DFT results

[r2SCAN+rVV10] freestanding (110)-oriented monoclinic Hf₀.₅Zr₀.₅O₂ (P21/c) thin film with a thickness of 8 cation layers, alternate-plane Hf/Zr ordering, 3 O_ads (peroxo) per 38 Å² on each side (remark: not checked against measurements): change from the bulk in the spacing between cation layers 7 and 8 (counted from the face with the higher vacuum level) = -8.7 %